Simulation summary

MACE-MPA-0 (machine-learned potential) predicts that SiC (silicon carbide) (P6₃/mmc, #194) has a ΔEf of 0.62 eV atom⁻¹. When SiC (β, cubic, F-43m) is measured, the formation enthalpy is -65.3 kJ/mol (298 K). rSCAN predicts that CsCl-type CuZr has an electronic density of states near the Fermi level (within about 0.2 eV) of 1.368 states/eV per atom and a Fermi-surface average of vF of 2.981 10⁵ m/s. DFT-PBEsol predicts that a sheet of SnS (+3.2% uniaxial strain along a shortest lattice vector) (remark: without LO-TO splitting) has a highest optical phonon frequency at Γ of 301 cm⁻¹. PET-MAD-S 1.6 (machine-learned potential) gives In₂Ga₄PAs₅ (Pm, #6) (+0.8% equibiaxial strain in (001)) a mean atomic volume of 24.5 Å³/atom. DFT-HSE06 gives magnetite (iron(II,III) oxide) (Fd3̄m, #227) a maximum atom-resolved spin moment of 4.002 μB. Measurements on it find an ordered moment of 3.6 μB (single crystal, for Fe, 298 K, B (octahedral) site, possibly 1.2% Ti, room temperature uncertain). DFT-r2SCAN gives V₂InC (P6₃/mmc, #194) an electronic density of states near the Fermi level (within about 0.2 eV) of 0.630 states/eV per atom. DFT (LDA) gives Ge₂V₂Te₅ (P3̄m1, #164) (shear strain of +4.5% between the [11̄00] and [112̄0] directions) a theoretical VBM–CBM gap of 0.00 eV. DFT-r2SCAN gives SrRu₂As₂ (I4/mmm, #139) a mean atomic volume of 19.9 Å³/atom. PET-MAD-S 1.6 (machine-learned potential) gives B2 ruthenium aluminide (Pm3̄m, #221) (uniaxial [110] strain of +2.4%, laterally clamped) an E_strain of 7.838 meV/atom and a σ (uniaxial, tension positive) of 7.727 GPa. PBE+D3(BJ) predicts that PbSnO₂ (P4/nmm, #129) (-0.8% equibiaxial strain in (001)) has an out-of-plane strain ε⊥ for the (001) orientation of 0.865 %. PBE+D3(BJ) predicts that Sb₂S₃ (antimony trisulfide) (C2/m, #12) (under uniaxial strain of -4.5% in the [100] direction) has a longest S bond length in the first coordination shell of 2.654 Å and an average lateral strain of 2.157 %. DFT-r2SCAN predicts that In₃Al₃N₅P (P3m1, #156) has a mean atomic volume of 14.4 Å³/atom. DFT-r2SCAN predicts that Zr2Fe2AsI (R3m) has a conduction-band effective mass of 0.57 m_e. DFT-PBE gives SiGe (P6̄m2, #187) (biaxially strained by -1.5% in the (101̄0) plane, cell otherwise fixed) a lowest optical phonon frequency at Γ (imaginary shown as negative) of 63.96 cm⁻¹. SCAN predicts that Pb₃HfSn₂O₉ (Cmmm, #65) (remark: doubtful: it includes the strain energy of another functional's geometry) has a ΔEf of -2.01 eV atom⁻¹. DFT-PBEsol predicts that Ta3W5 (Pmmm) has a ΔEf of -0.09 eV atom⁻¹.